{"formula": "(100) Ag2InBS4 surface", "sg": "I-4, No. 82", "case": "t_film = 5.5 Å", "xc": "r2SCAN+D4", "E_vac − E_CBM [eV]": 4.29}
{"formula": "sodium hexachlorozirconate", "sg": "R-3, No. 148", "case": "two-dimensional crystal, 3 layers thick", "xc": "DFT (LDA)", "E_vac − E_CBM [eV]": 4.62}
{"formula": "(100) BaCuSeF surface", "sg": "P4/nmm, No. 129", "case": "t_film = 4.2 Å", "xc": "vdW-DF2", "E_vac − E_CBM [eV]": 3.41}
{"formula": "GaSF", "case": "neutral Ga vacancy in a sheet, 48-atom cell", "xc": "WC", "remark": "doubtful", "E_vac − E_CBM [eV]": 6.47}
{"formula": "(100) barium thioaluminate surface", "sg": "I422, No. 97", "case": "t_film = 15.3 Å", "xc": "HSEsol+SOC", "E_vac − E_CBM [eV]": 2.47}
{"formula": "(100) ordered MgSn0.5Si0.5P2 surface", "sg": "I-4, No. 82", "case": "t_film = 8.7 Å", "xc": "DFT (r2SCAN)", "E_vac − E_CBM [eV]": 3.79}
{"formula": "(010) ordered LiBr0.5I0.5 surface", "sg": "Cm, No. 8", "case": "t_film = 6.5 Å", "xc": "hybrid DFT (HSE06)", "E_vac − E_CBM [eV]": 1.69}
{"formula": "Fr2ScAgCl6", "sg": "Fm-3m", "case": "(110) surface, 7.3 Å film", "xc": "DFT (r2SCAN)", "E_vac − E_CBM [eV]": 3.16}
{"formula": "MgSn3O4", "sg": "C2/m", "case": "sheet, 2 layers", "xc": "HSEsol", "E_vac − E_CBM [eV]": 2.89}
{"formula": "(001) scheelite-type barium tungstate surface", "sg": "I41/a, No. 88", "case": "t_film = 12.5 Å", "xc": "DFT (r2SCAN)", "E_vac − E_CBM [eV]": 2.21}
{"formula": "KScRu2O6", "sg": "Imm2", "case": "(100) surface, 11.3 Å film", "xc": "hybrid DFT (HSE06)", "remark": "doubtful", "E_vac − E_CBM [eV]": 4.96}
{"formula": "(100) aluminum oxide surface", "sg": "Cmc21, No. 36", "case": "t_film = 19.4 Å", "experiment": "Al2O3 (phase not stated): electron affinity 1.92 eV", "xc": "DFT-PBEsol", "E_vac − E_CBM [eV]": 6.79}
{"formula": "(110) orthorhombic lanthanum tantalate surface", "case": "t_film = 3.8 Å", "xc": "DFT (r2SCAN)", "E_vac − E_CBM [eV]": 1.39}
{"formula": "lithium oxide", "case": "thin film exposing the (311) face, thickness ≈ 14 Å", "xc": "DFT-PBEsol", "E_vac − E_CBM [eV]": 1.45}
{"formula": "(110) aluminum arsenide surface", "case": "t_film = 6.0 Å", "experiment": "AlAs (zincblende, F-43m): electron affinity 3.51 eV (298 K)", "xc": "DFT (r2SCAN)", "E_vac − E_CBM [eV]": 4.98}
{"formula": "(100) MgZn2S2Se surface", "sg": "Imm2, No. 44", "case": "t_film = 9.7 Å", "xc": "DFT (r2SCAN)", "E_vac − E_CBM [eV]": 3.28}
{"formula": "(100) ordered InP0.5As0.5 surface", "sg": "Pca21, No. 29", "case": "t_film = 10.9 Å", "xc": "DFT-PBEsol", "E_vac − E_CBM [eV]": 4.40}
{"formula": "Cs2Cd2SnTe4", "sg": "C2/m", "case": "(010) surface, 9.3 Å film", "xc": "MS-PBEl", "E_vac − E_CBM [eV]": 2.61}
{"formula": "(001) Cs2MoO2S2 surface", "sg": "C2/c, No. 15", "case": "t_film = 4.4 Å", "xc": "DFT-PBEsol", "E_vac − E_CBM [eV]": 2.74}
{"formula": "(311) copper(I) oxide surface", "sg": "Pn-3m, No. 224", "case": "t_film = 3.8 Å", "experiment": "Cu2O (cuprite, Pn-3m): electron affinity 3.1 eV (300 K, approximate value)", "xc": "vdW-DF2", "E_vac − E_CBM [eV]": 4.90}
{"formula": "calcium zinc arsenide (CaZnAs)", "sg": "C2/m, No. 12", "case": "(110) surface, t_film = 11.6 Å", "xc": "hybrid DFT (HSE06)", "E_vac − E_CBM [eV]": 2.79}
{"formula": "vanadium molybdenum fluoride (VMoF6)", "sg": "R-3, No. 148", "case": "(10-10) surface, t_film = 7.4 Å", "xc": "LDA+U", "E_vac − E_CBM [eV]": 5.77}
{"formula": "magnesium mercury selenide (MgHg2Se3)", "sg": "Imm2, No. 44", "case": "(100) surface, t_film = 10.8 Å", "xc": "hybrid DFT (HSE06)", "E_vac − E_CBM [eV]": 4.37}
{"formula": "(010) Cu2HgGeSSe3 surface", "sg": "Cm, No. 8", "case": "t_film = 12.1 Å", "xc": "DFT-PBEsol", "E_vac − E_CBM [eV]": 4.93}
{"formula": "KBiO2", "sg": "C2/c", "case": "(100) surface, 12.8 Å film", "xc": "DFT (r2SCAN)", "E_vac − E_CBM [eV]": 3.06}
{"formula": "copper(II) sulfate", "case": "two-dimensional crystal", "xc": "HISS", "E_vac − E_CBM [eV]": 5.34}
{"formula": "francium sodium indium fluoride (Fr2NaInF6)", "sg": "Fm-3m, No. 225", "case": "(110) surface, t_film = 12.7 Å", "xc": "DFT-PBEsol", "E_vac − E_CBM [eV]": 2.78}
{"formula": "(010) Rb2In2As2O surface", "sg": "C2/m, No. 12", "case": "t_film = 10.7 Å", "xc": "DFT-PBEsol", "E_vac − E_CBM [eV]": 3.34}
{"formula": "ZrS2I2", "sg": "C2/m, No. 12", "case": "two-dimensional crystal, 1L", "xc": "r2SCAN+D3(BJ)", "E_vac − E_CBM [eV]": 4.56}
{"formula": "HfTe5", "sg": "Cm", "case": "sheet, 3 layers", "xc": "r2SCAN+D3(BJ)", "remark": "doubtful", "E_vac − E_CBM [eV]": 4.36}
{"formula": "(11-20) ZnInAsSe surface", "sg": "R3m, No. 160", "case": "t_film = 12.5 Å", "xc": "hybrid DFT (HSE06)", "E_vac − E_CBM [eV]": 3.93}
{"formula": "In6TeS3Se2", "sg": "Cm", "case": "sheet, 1 layer", "xc": "rev-vdW-DF2", "remark": "doubtful", "E_vac − E_CBM [eV]": 4.78}